DFT results

- InGaZnO4 in the amorphous phase, O atom (neighbours Zn at 1.94 Å (which has 4 O), Zn at 1.95 Å (4 O), Zn at 2.06 Å (5 O), In at 2.51 Å (6 O); 3.32 Å from the defect) at an O vacancy (charge 0; the missing O was bonded to 2 In and 2 Zn; nearest metals In at 1.7 Å, Zn at 1.8 Å, In at 2.4 Å, Ga at 3.0 Å and Zn at 3.5 Å): HSE06 on r2SCAN geometries (remark: such values missed their lab check; a learned potential made the glass; includes a lasting rearrangement of the glass) ¹⁷O quadrupole coupling constant (C_Q) 4.18 MHz, electric field gradient asymmetry parameter 0.17